[r2SCAN+rVV10] XeF2 adsorption on clean P4_2/mnm TiO2(110), coverage 0.87 per nm², intact (remark: at best metastable, as a reacted form is lower in r2SCAN+rVV10): shortest bond from adsorbate F to surface Ti = 2.14 Å, largest change in Xe-F bond length on adsorption = 0.095 Å